LAK run on Ga3AsSb2 (P3m1, #156), Ge substitutional on Sb (site 2 of 2), 12.5% Ge finished: mean density of states in a window of roughly ±0.4 eV centred on EF = 0.129 states/eV per atom
DFT (PBEsol) run on TiNiSi2 (Pmn21, #31), Hf substitutional on Ti, 25% Hf finished: mean density of states in a window of roughly ±0.4 eV centred on EF = 0.389 states/eV per atom
DFT-LDA run on ZrSnSe4 (P2/m, #10), I substitutional on Se (next to 2 Sn and 1 Zr), 1 in 16 finished: mean density of states in a window of roughly ±0.4 eV centred on EF = 0.243 states/eV per atom
DFT (PBE) run on L12 AgAu3 finished: mean density of states in a window of roughly ±0.4 eV centred on EF = 0.285 states/eV per atom, Hill shear modulus = 23.42 GPa, Young's modulus E in the Hill approximation = 66.19 GPa, mixing enthalpy (reference states: Ag and Au, both in space group Fm-3m) = -46.38 meV per atom
optB86b-vdW run on HfZr2TiN4 (P2/m), S substituting for N (next to 2 Hf, 1 Ti and 3 Zr), 25% S finished: mean density of states in a window of roughly ±0.4 eV centred on EF = 0.357 states/eV per atom
LAK run on KAu4In6 (P-6m2) finished: mean density of states in a window of roughly ±0.4 eV centred on EF = 0.309 states/eV per atom
r2SCAN meta-GGA run on TaHf5CN5 (P3m1, #156), neutral N monovacancy (site 1 of 5), 36-atom cell finished: mean density of states in a window of roughly ±0.4 eV centred on EF = 0.281 states/eV per atom
DFT (PBE) run on AlB2-type YB2 (P6/mmm), C substituting for B, 12.5% C finished: mean density of states in a window of roughly ±0.4 eV centred on EF = 0.285 states/eV per atom